HfO2 (Pca21), Ta on Hf's site, net spin 1 μB at charge -4 and 0 μB at charge -5
functional: DD-r2SCAN
remark: an unsure charge correction; such barriers missed their lab check, and real ones can be far lower
classical barrier to electron trapping by the defect in charge state -4, from configuration-coordinate curves: 0.01 eV
non-radiative electron-capture barrier by Marcus theory, starting from charge state -4: 0.01 eV

the first intermediate in the aqueous cleavage of the Si-N bond of Si(NH2)3-NHBH2 (a cluster model of SiBN) by HF with H3O⁺, 3 further explicit waters, etchant at 1 mol/L, its parts already together, associative path; at this point: adduct
functional: B3LYP-D4/C-PCM
Si–N distance to the leaving group: 1.747 Å
new-bond length d(Si–O): 1.900 Å
new bond–leaving group bond angle: 90 deg

neutral Ar atom interacting with a neutral Cu atom in vacuum, lowest state found, a positive value means Cu is the positive end of the dipole
functional: scalar-relativistic r2SCAN
dipole at 0.5 Å internuclear separation: -3.39 D
dipole at 0.6 Å internuclear separation: -4.23 D
dipole at 0.7 Å internuclear separation: -0.16 D
dipole at 0.8 Å internuclear separation: -0.81 D
dipole at 0.9 Å internuclear separation: -0.85 D
dipole at 1 Å internuclear separation: -1.03 D

thermal ALD of molybdenum films on Mo(110) from MoO2F2, with (CH3)2NNH2 as the second reactant, doses: 10 Pa for 2 s then 100 Pa for 10 s, with 5 s purges
functional: a mean-field microkinetic model on rev-vdW-DF2 (worse than guessing on published processes)
remark: this model missed its lab check; saturation is unsure, as dense layers rebuild the surface; no growth of Mo, with solid MoO2 favoured; that may be false, as this functional puts deposition too far uphill
net Mo deposition per ALD cycle at 300 °C: 0.00 atoms/nm²
net Mo deposition per ALD cycle at 400 °C: 0.00 atoms/nm²

alpha-Al2O3, substitutional P on the O site (PO), q = +5, P relaxed into a vacancy–P_i-like complex, phonon–electron scattering omitted, n_def = 1 × 10^20 cm^-3, directional avg.
functional: r2SCAN + T-matrix and Boltzmann transport
remark: this method missed its lab check on dopants that give free carriers; the defect's scattering is probably a little low
300 K lattice thermal conductivity with phonon MFPs boundary-limited to 20 nm: 8.97 W/(m·K)
300 K lattice thermal conductivity with phonon MFPs boundary-limited to 100 nm: 13.1 W/(m·K)
300 K lattice thermal conductivity with phonon MFPs boundary-limited to 1000 nm: 19.1 W/(m·K)

bare Cu(111), surface Cu atom (bonded to 9 Cu, and to 2 C of the adsorbate; level with the adsorbate-free surface's top heavy atom) beside intact adsorbed hexafluorobutadiene, coverage 1.14 per nm²
functional: r2SCAN ΔSCF on r2SCAN+rVV10 geometries
remark: its lab check passed, but had no case like this
EB(Cu 2p3/2) (EF = 0, calibrated to one experimental line): 932.70 eV
Cu 2p3/2 binding energy shift relative to the substrate peak: -0.10 eV
initial-state term of ΔEB(Cu 2p3/2) relative to the substrate line: -0.21 eV
final-state contribution to the Cu 2p3/2 core-level shift relative to the substrate peak: 0.11 eV

product complex of the gas-phase silylation Al(CH3CH(CH3)O)(CH3)2 + Si2H6 → Al(CH3CH(CH3)O)(SiH3)(CH3) + SiH3CH3, spin multiplicity 1
functional: ωB97M-V//ωB97X-D3(BJ)
remark: not checked against measurements
H(298 K) − ΣH(free reactants, 298 K): -25.0 kJ/mol

gas-phase dissociation TeH(SiMe3) → TeH + SiMe3
functional: B2GP-PLYP-D3(BJ)//ωB97X-D3(BJ)
remark: not checked against measurements
0 K bond dissociation energy: 2.92 eV

ZrIr (Cmcm, No. 63), lattice constants a < c < b
functional: DFT-r2SCAN
lattice parameter a: 3.412 Å
b lattice parameter: 19.728 Å
unit cell dimension c: 4.350 Å

H-transfer step from adsorbed CH3C(O)O to the Ni(111) surface, CH3C(O)O* → CH2C(O)O* + H*
functional: harmonic transition-state theory on optB88-vdW//rev-vdW-DF2
remark: the same calculation in rev-vdW-DF2 missed its lab check on barriers
log10 kf(200 °C) in s⁻¹: -0.4
log10 kf(300 °C) in s⁻¹: 1.8
log10 kf(400 °C) in s⁻¹: 3.3
common logarithm of the rate constant of the back reaction in s⁻¹ per site, at 300 °C and unit coverages: 8.1

H-transfer step from adsorbed HCHO to the Ru(10-15) surface, HCHO* → HCO* + H*
functional: harmonic transition-state theory on optB88-vdW//rev-vdW-DF2
remark: the same calculation in rev-vdW-DF2 missed its lab check on barriers
log10 kf(200 °C) in s⁻¹: 11.3
log10 kf(300 °C) in s⁻¹: 11.6
log10 kf(400 °C) in s⁻¹: 11.9
common logarithm of the rate constant of the back reaction in s⁻¹ per site, at 300 °C and unit coverages: 7.4
log10 of the reaction probability per gas-surface collision at 300 °C: 0.0

InGaZnO4 (R3m) with Sn on 11.1% of the Ga sites (1.4×10²¹ cm⁻³), crystal with Ga and Zn in separate layers, periodic array of neutral dopants, at the undoped r2SCAN lattice, no spin-orbit coupling
functional: TASK on r2SCAN geometries
remark: not checked against measurements
cell volume times rms matrix element of the dopant potential between conduction states separated by 0.73 Å⁻¹ and lying 1.51 eV from the band edge: 160 eV Å³

wurtzite AlN (P63mc, No. 186), substitutional Mn on the Al site (MnAl), charge state 0, 4 unpaired spins
functional: DFT-PBEsol
dNN(Mn–N): 1.91 Å
Mn–N distance (2nd to 4th nearest N atoms): 1.96 Å

OH-functionalized 4H-SiC(0001) with one group per top-layer Si atom, band of the symmetric C-H stretch of CH3 bonded to Si (3 modes per cell) at the reacting site after the step O-H* + SiMe3(NMe2) → O-SiMe3* + HNMe2, simulation cell of 1.0 nm²
functional: rev-vdW-DF2
remark: not checked against measurements; an idealized termination; the product may have lower forms
IR intensity per cell with the field normal to the surface: 9.4 km/mol

the reaction CHC* → CH* + C* on Co/Si-terminated CoSi2(110)
functional: RPBE//rev-vdW-DF2
activation energy (Ea) relative to the adsorbed reactant state: 1.79 eV

unsupported (10-10) nanosheet of 6 cation layers taken from the wurtzite polymorph of ZnO (P6_3mc), (2×1) cell, 3 HF(ads)/34 Å² on each side
functional: r2SCAN on r2SCAN+rVV10 geometries
remark: not checked against measurements
surface energy (mean of both faces, relative to the crystal and free HF at 0 K): -0.8 J m-2
relative energy (bulk P63mc wurtzite plus free HF at 0 K set to zero): -140.9 meV per cation
adsorption energy per HF relative to the bare film (negative if favorable): -1.345 eV

gas-phase dissociation RuH2(CO)4⁺ (rearranged) → RuH2(CO)3⁺ (rearranged) + CO
functional: ωB97M-V//ωB97X-D3(BJ)
remark: not checked against measurements; far from the other functionals
D(0 K): 1.17 eV

the Al-terminated θ-CuAl2(110) / 7 atomic planes of Ti-terminated rock-salt TiN(111) / Al-terminated θ-CuAl2(110) junction, listed from the bottom up, matched at 7:19:7 surface cells, strained by up to 1.8%, each crystal's close-packed rows turned from the last one's by 10° then 10°
functional: DFT-r2SCAN
remark: an idealized interface
layer spacing where TiN meets the upper CuAl2 slab: 2.11 Å
nearest-neighbour N–Al spacing (minimum) between the TiN and the overlying CuAl2: 3.30 Å
nearest-neighbour N–Cu spacing (minimum) between the TiN and the overlying CuAl2: 3.33 Å
nearest-neighbour Ti–Al spacing (minimum) between the TiN and the overlying CuAl2: 2.56 Å
nearest-neighbour Ti–Cu spacing (minimum) between the TiN and the overlying CuAl2: 2.49 Å

supported Ir_4 cluster on bare TaC(100), lowest-energy flat-lying configuration
functional: r2SCAN+rVV10
r_min(Ir-Ir) within the cluster: 2.66 Å
shortest adsorbate–C(surface) distance: 1.90 Å
total Bader charge of the cluster: -1.98 e
sum of the Hirshfeld spin moments of the cluster atoms: 0.0 μB
E_adh (vs. isolated cluster at its as-adsorbed geometry, positive if bound): 17.79 eV

F on O's site in amorphous In-Ga-Zn oxide (In:Ga:Zn = 1:1:2), at an O site originally bonded to Zn at 1.92 Å, Zn at 1.95 Å, In at 2.11 Å
functional: DFT-HSE06
remark: a learned potential made the glass; not checked against measurements; one site in one model
ΔE for filling V_O with ½F2 (q = 0 → +1, EF = E_CBM, negative if favorable): -4.10 eV
ΔE for filling V_O with ½F2 (q = +2 → +1, EF = E_CBM, negative if favorable): -4.37 eV

lone platinum atom on a free-standing one-layer 1H-NbS2 membrane with one vacant S column (two S atoms missing), as adsorbed, periodic sheet model with 46 atoms
functional: rev-vdW-DF2
WF, atom side: 6.01 eV

a-InGaZnO (In:Ga:Zn = 4:2:3), O atom (bonded to 2 In and 1 Zn; 2.95 Å from the defect) at an O vacancy holding one H (charge +1; as H on metal; the missing O was bonded to 1 In, 1 Ga and 2 Zn; nearest metals Ga at 1.7 Å, Zn at 2.1 Å, In at 2.5 Å, Zn at 2.8 Å and Zn at 3.5 Å)
functional: LAK on r2SCAN geometries
remark: such values missed their lab check; a learned potential made the glass
C_Q(¹⁷O): 4.25 MHz

Ga2O3 in the amorphous phase, O atom (neighbours Ga at 1.82 Å (which has 4 O), Ga at 1.84 Å (5 O), Ga at 1.85 Å (4 O)), quenched structure 1, no defects
functional: DFT-r2SCAN
remark: not checked against measurements; a learned potential made the glass
initial-state chemical shift of the O 1s binding energy from its mean in the defect-free film: 0.29 eV

rutile GeO2 (P42/mnm, No. 136), P interstitial defect (P_i)
functional: r2SCAN with HSE06 band edges + a hydrogenic model with r2SCAN's band mass
remark: a lower state may be missing; the host's gap may be too narrow
charge-state transition level (+1/+2) referenced to the VBM: 3.67 eV
charge-state transition level (+1/+2) under the CBM: 0.09 eV
charge-state transition level (0/+1) referenced to the VBM: 3.73 eV
charge-state transition level (0/+1) under the CBM: 0.02 eV

gas-phase dissociative ionization e⁻ + B(CH2SiMe3)Cl2 → BCl2 + CH2SiMe3⁺ (rearranged) + 2 e⁻
functional: B2GP-PLYP-D3(BJ)//ωB97X-D3(BJ)
remark: not checked against measurements
thermodynamic threshold energy at 0 K: 11.06 eV

a single Mo adatom on monolayer h-BN, unreacted with the surface
functional: HSE06+D3(BJ)//r2SCAN+rVV10
remark: the same calculation in r2SCAN+rVV10 missed its lab check
adatom binding energy Eb, free-atom reference (positive = bound): 0.38 eV

gaseous IrMe(CO)⁺, doublet, cation of: carbonyl(methyl)iridium
functional: ωB97X-D3(BJ)
Hirshfeld atomic charge of Ir: 0.65 e
net Hirshfeld charge on the Me ligand: 0.14 e
Hirshfeld charge of the carbonyl ligand: 0.22 e
Hirshfeld Nα − Nβ for the Ir atom: 0.99
Hirshfeld spin population ρs(CH₃): 0.00
unpaired spin population on the carbon monoxide ligand from Hirshfeld analysis: 0.01

Lu-substituted wurtzite Al0.83Sc0.17N (16.7% cation-site substitution), fully relaxed Al32Sc8Lu8N48 supercell, one special quasi-random structure
functional: r2SCAN+rVV10
remark: this method missed its lab check
k_t²: 17.5 %

gaseous GeCl2, name: germanium dichloride
functional: ωB97M-V//ωB97X-D3(BJ)
Cl 3p contribution to the orbital from which the electron is removed in vertical ionisation: 54 %
Ge 4s contribution to the orbital from which the electron is removed in vertical ionisation: 26 %
Ge 4p contribution to the orbital from which the electron is removed in vertical ionisation: 18 %
rms radius of the orbital vacated by ionization without geometry relaxation: 2.0 Å

amorphous InGaZnO4 generated with a cooling rate of 3 K/ps, O atom (bonded to 2 Ga and 1 Zn; 2.60 Å from the defect) at interstitial H (charge -1; as H on metal; nearest metals Ga at 1.7 Å, Zn at 1.8 Å, Ga at 2.5 Å, In at 2.9 Å and In at 3.2 Å)
functional: HSE06 on r2SCAN geometries
remark: such values missed their lab check; a learned potential made the glass; usually not the lowest form at this charge
C_Q(¹⁷O): -3.35 MHz

neutral Pd atom interacting with a neutral In atom in vacuum, lowest state found, V(r)/(Z_1Z_2e²/4πε_0r)
functional: scalar-relativistic r2SCAN
remark: not checked against measurements
screening function Φ(R = 1.4 Å): 0.00188
screening function Φ(R = 1.5 Å): 0.00124
screening function Φ(R = 1.6 Å): 0.000792
screening function Φ(R = 1.8 Å): 0.000247
screening function Φ(R = 2 Å): -1.88e-05
screening function Φ(R = 2.2 Å): -0.000141

fluorinated anatase TiO2(101) carrying 10.3 F/nm², top Ti atom (originally bonded to 4 O and 2 F) carrying 2 acac (the surface has 2 F fewer), cell area 1.16 nm²
functional: r2SCAN+rVV10
remark: crowded by its periodic images
Bader charge on Ti: 2.39 e
sum of the Bader charges of the ligands: -0.82 e
outward relaxation of the Ti atom: 0.70 Å
minimum Ti-surface bond length: 1.98 Å
number of bonds still linking the Ti atom to the surface: 4